Simulation summary

formula & space group & case & theory & remark & result \\
\hline
WTiSi & Pnma, No. 62 & - & PBEsol & - & density of states N(E) averaged over approximately E$_F$ ± 0.4 eV 0.474 states/eV per atom \\
SrLaGa2 & P21/m & - & rMS-RPBEl & doubtful: it includes the strain energy of another functional's geometry & formation energy -0.51 eV/atom \\
PbZnTe2 & P3m1 & sheet, 1 layer & GW (G₀W₀@r2SCAN) & - & calculated minimum direct band gap 2.727 eV \\
ZnZr$_2$ScN & P4/mmm, No. 123 & neutral O in an interstitial position, 30-atom supercell, referenced to the pure elements & LDA & doubtful: it includes the strain energy of another functional's geometry & E$_f$ -4.99 eV \\